First-principles data

* magnesium mercury zinc sulfide MgHg2Zn3S6 (P3m1): HSE a 3.972 angstrom, c-axis length 19.62 angstrom, ρ_calc 5.042 g/cm^3, avg. NN distance r_NN 2.400 angstrom, minimum distance from S to its nearest neighbors 2.345 angstrom, d_max from S to its first coordination shell 2.534 angstrom
* Mg2SeTe (I-42d), (001) plane strained biaxially by +1.2%: r²SCAN a 6.285 angstrom, c-axis length 12.16 angstrom, ρ_calc 3.528 g/cm^3, avg. NN distance r_NN 2.647 angstrom, minimum distance from Se to its nearest neighbors 2.598 angstrom, d_max from Se to its first coordination shell 2.598 angstrom